Computed values

GGA-PBEsol predicts that SrAg2Ga (R-3m, no. 166) has an E_f of -0.26 eV/atom. PBEsol+D4 predicts that ordered Cs0.5Rb0.5H (R3m, no. 160) has an E_f of -0.25 eV/atom. SevenNet-0 (machine-learned potential) gives Zr3TiCo4Si4 (I4mm, no. 107) an E_f of -0.83 eV/atom. r²SCAN gives Ca3NiAl3Si2 (P-62m, no. 189) an E_f of -0.48 eV/atom. GGA-PBEsol predicts that MgY2Cu (P4mm) has an E_f of -0.03 eV/atom. r²SCAN predicts that CuAgB2S4 (I-4, no. 82) has an E_f of -0.37 eV/atom. r2SCAN+rVV10 predicts that Mg2PdGa3 (Pmm2, no. 25) has an E_f of -0.34 eV/atom. HSE predicts that Ca2Au2AsSb (P3m1) has an E_f of -0.90 eV/atom. LDA gives Hf3WCN3 (Amm2, no. 38) (remark: doubtful: it includes the strain energy of another functional's geometry) an E_f of -1.50 eV/atom. r²SCAN predicts that YAgS2 (P-421m, no. 113) has an E_f of -1.59 eV/atom. MACE-MPA-0 (machine-learned potential) predicts that PbSi5 (C2/m, no. 12) has an E_f of 0.19 eV/atom. TPSS gives Hf4N (Cmmm) an E_f of -0.77 eV/atom. LDA predicts that H4SnAs2F2 (C2/m, no. 12) has an E_f of -0.73 eV/atom. PBEsol+D3(BJ) gives KMg2Cd2Sb3 (R-3m, no. 166) an E_f of -0.28 eV/atom. r2SCAN+SOC predicts that Mo3TeS2Se3 (Cm, no. 8) (remark: doubtful: it includes the strain energy of another functional's geometry) has an E_f of -0.74 eV/atom. SOGGA predicts that CaPtCu2 (R3m, no. 160) has an E_f of -0.25 eV/atom. HSE gives Ti2AuB2 (Cmmm) an E_f of -0.81 eV/atom. MS2 gives Rb2Te5 (C2/m) (remark: doubtful: it includes the strain energy of another functional's geometry) an E_f of -0.59 eV/atom. SCAN gives KCaI2Br (Cmcm) (remark: doubtful: it includes the strain energy of another functional's geometry) an E_f of -2.06 eV/atom. LDA predicts that Sc4InN2S (P-6m2, no. 187) has an E_f of -1.83 eV/atom. r²SCAN gives Cs2SrZn2Se3S (Cm, no. 8) an E_f of -1.42 eV/atom. PET-OMat-S (machine-learned potential) predicts that SrGe2S3 (P-3m1) has an E_f of -0.79 eV/atom. HSE predicts that Sn9C (R3m) has an E_f of 0.42 eV/atom. GGA-PBEsol predicts that RbAgBr2 (P4/nmm, no. 129) has an E_f of -1.12 eV/atom.